(0 1 0) BaMgS2 surface (Pmmn, orthorhombic), 12.5 Å thick film
functional: DFT-HSE06
calculated band-gap energy: 3.01 eV